Calculated properties

Within r²SCAN, LaGeSi (space group I-4m2) is found to have an imaginary dielectric function ε2 (interband only) at 3 eV of 13 and an imaginary dielectric function ε2 (interband only) at 5 eV of 10.
Zr₃CoB₇ (space group Cmcm) was studied in r²SCAN, where its imaginary dielectric function ε2 (interband only) at 3 eV equals 14 and its imaginary dielectric function ε2 (interband only) at 5 eV equals 9.6.
TiTaN₂ (space group P4/mmm) was studied in r²SCAN, where its imaginary dielectric function ε2 (interband only) at 3 eV equals 2.3 and its imaginary dielectric function ε2 (interband only) at 5 eV equals 4.8.
Within r²SCAN, Y₆Ir₅Cu (space group Immm) is found to have an imaginary dielectric function ε2 (interband only) at 3 eV of 8.6 and an imaginary dielectric function ε2 (interband only) at 5 eV of 12.
K₃Mg₂₀In₁₄ (space group Pm3̄m) was studied in r²SCAN, where its imaginary dielectric function ε2 (interband only) at 0.5 eV equals 76, its imaginary dielectric function ε2 (interband only) at 0.75 eV equals 43, its imaginary dielectric function ε2 (interband only) at 1 eV equals 37, its imaginary dielectric function ε2 (interband only) at 1.25 eV equals 33, its imaginary dielectric function ε2 (interband only) at 1.5 eV equals 35 and its imaginary dielectric function ε2 (interband only) at 2 eV equals 42.
LaCo₂PN (space group Cmcm) was studied in r²SCAN, where its imaginary dielectric function ε2 (interband only) at 3 eV equals 9.7 and its imaginary dielectric function ε2 (interband only) at 5 eV equals 7.2.
Ti2IrCu (space group Cmcm) was studied in r²SCAN, where its imaginary dielectric function ε2 (interband only) at 0.5 eV equals 46, its imaginary dielectric function ε2 (interband only) at 0.75 eV equals 41, its imaginary dielectric function ε2 (interband only) at 1 eV equals 47, its imaginary dielectric function ε2 (interband only) at 1.25 eV equals 40, its imaginary dielectric function ε2 (interband only) at 1.5 eV equals 30 and its imaginary dielectric function ε2 (interband only) at 2 eV equals 18.
Fe2GaAl (space group I4/mmm) was studied in r²SCAN, where its imaginary dielectric function ε2 (interband only) at 3 eV equals 13 and its imaginary dielectric function ε2 (interband only) at 5 eV equals 10.
Within r²SCAN, RbMg₄Tl₅ (space group P4/mmm) is found to have an imaginary dielectric function ε2 (interband only) at 3 eV of 16 and an imaginary dielectric function ε2 (interband only) at 5 eV of 1.9.
Within r²SCAN, La₃Pt₇Cu₂ (space group R3̄m) is found to have an imaginary dielectric function ε2 (interband only) at 0.5 eV of 74, an imaginary dielectric function ε2 (interband only) at 0.75 eV of 49, an imaginary dielectric function ε2 (interband only) at 1 eV of 40, an imaginary dielectric function ε2 (interband only) at 1.25 eV of 36, an imaginary dielectric function ε2 (interband only) at 1.5 eV of 33 and an imaginary dielectric function ε2 (interband only) at 2 eV of 21.
Within r²SCAN, Sr₃Pd₂Pt₂Ga₄ (space group P3̄m1) is found to have an imaginary dielectric function ε2 (interband only) at 0.5 eV of 65, an imaginary dielectric function ε2 (interband only) at 0.75 eV of 18, an imaginary dielectric function ε2 (interband only) at 1 eV of 8.4, an imaginary dielectric function ε2 (interband only) at 1.25 eV of 11, an imaginary dielectric function ε2 (interband only) at 1.5 eV of 15 and an imaginary dielectric function ε2 (interband only) at 2 eV of 17.
Au₄Sb (space group Imma) was studied in r²SCAN, where its imaginary dielectric function ε2 (interband only) at 3 eV equals 13 and its imaginary dielectric function ε2 (interband only) at 5 eV equals 5.4.
Ti4RhIr3 (space group I4/mmm) was studied in r²SCAN, where its imaginary dielectric function ε2 (interband only) at 3 eV equals 23 and its imaginary dielectric function ε2 (interband only) at 5 eV equals 14.
Within r2SCAN+rVV10, Sn₂TaNbTe₄ (space group P6̄m2) is found to have an imaginary dielectric function ε2 (interband only) at 0.5 eV of 45, an imaginary dielectric function ε2 (interband only) at 0.75 eV of 22, an imaginary dielectric function ε2 (interband only) at 1 eV of 11, an imaginary dielectric function ε2 (interband only) at 1.25 eV of 8.7, an imaginary dielectric function ε2 (interband only) at 1.5 eV of 10 and an imaginary dielectric function ε2 (interband only) at 2 eV of 14.
MgHfPt (space group P4/nmm) was studied in r²SCAN, where its imaginary dielectric function ε2 (interband only) at 3 eV equals 9.7 and its imaginary dielectric function ε2 (interband only) at 5 eV equals 8.6.
Within r²SCAN, Ta₂MoCr (space group P4/mmm) is found to have an imaginary dielectric function ε2 (interband only) at 0.5 eV of 57, an imaginary dielectric function ε2 (interband only) at 0.75 eV of 56, an imaginary dielectric function ε2 (interband only) at 1 eV of 40, an imaginary dielectric function ε2 (interband only) at 1.25 eV of 28, an imaginary dielectric function ε2 (interband only) at 1.5 eV of 20 and an imaginary dielectric function ε2 (interband only) at 2 eV of 19.